Task: estimate the Boltzmann equation in r²SCAN result for orthorhombic IrPTe (Pca21) (temperature: 300).
Answer: mean lattice thermal conductivity in r2SCAN at 300 K 31.3 W/(m K), lattice thermal conductivity in its worst direction at 300 K by the Boltzmann equation in r2SCAN 27.91 W/(m K), ratio of the best direction's lattice thermal conductivity to the worst's at 300 K by the Boltzmann equation in r2SCAN 1.21, mean width of the phonons, as a share of their frequency, at 300 K by the Boltzmann equation in r2SCAN 0.19 % and share of the lattice thermal conductivity that is tunnelling between modes at 300 K by the Boltzmann equation in r2SCAN 0.16 %